DFT results

When the (11-1) surface plane of Cu2CdGeTe2Se2 (space group C2) (outermost layer Ge, subsurface CdTeSe, from the bulk band edges) is calculated with HSE06, the electron affinity (EA) is 4.57 eV.
When the (102) surface of Ag2GaBS4 (space group I-4) (ending in 2 S over Ag2GaBS, from the bulk band edges) is calculated with HSE06, the electron affinity (EA) is 3.61 eV.
We ran r2SCAN+rVV10 on the (20-1) surface plane of monoclinic GeAs (outermost layer As, subsurface 2 As, from the bulk band edges) and found that its electron affinity (EA) is 4.13 eV.
When the (010) surface plane of BaP2O6 (space group P212121) (outermost layer O, subsurface P and 2 O, from the bulk band edges) is calculated with r2SCAN, the electron affinity (EA) is 2.77 eV.